Calculated properties

crystal; space group; system; method; remark; result
β-germanium monotelluride; -; neutral Va(Te), 32-atom cell; r2SCAN; doubtful; D(E) averaged from about 0.4 eV below to about 0.4 eV above EF 0.218 states/eV per atom
InGaS2; R3m; Ge(Ga), 1 in 7; PET-OMAD-S+D3(BJ) (machine-learned potential); -; substitution energy E_sub 1.30 eV
divanadium nitride; I41/amd; (1 1 0)-oriented surface, 4.2 Å film; PBE; -; D(E) averaged from about 0.2 eV below to about 0.2 eV above EF 1.157 states/eV per atom
W3Mo; P2/m; -; PBEsol; -; D(E) averaged from about 0.4 eV below to about 0.4 eV above EF 0.517 states/eV per atom
BaSnO2; P21/c; (0 1 0)-oriented surface, 10.9 Å film; PBEsol; -; CBM depth below vacuum 1.53 eV
W4Mo; Fmmm; (010) surface, 8.9 Å film; PBE; -; vacuum work function 4.81 eV
Nb2WCN2; Amm2; Ta(Nb) (next to 2 C and 4 N), 1 in 10; PBEsol; -; "lattice constant a 2.849 Å; lattice parameter b 2.935 Å; c-axis lattice parameter 15.21 Å; average bond length at the dopant site (6 nearest neighbors) 2.215 Å; volume change per atom -0.010 %"
elpasolite Rb2KCrF6; -; -; PBE; -; maximum local spin moment 2.388 Bohr magnetons